At the r2SCAN+rVV10 level, the reaction Cl* + H* → HCl(g) (recombinative desorption; both atoms leave one Si atom) with both atoms from the first of two neighbouring top atoms that aren't dimerised (SiH-Cl and SiH-H) on otherwise H-covered Si(001)-2×1 at ε∥ = +3.0% (surface supercell of 2.51 nm²) shows a zero-point energy difference between transition state and initial state of -0.11 eV and a change in zero-point energy on reaction to the separated products of -0.08 eV.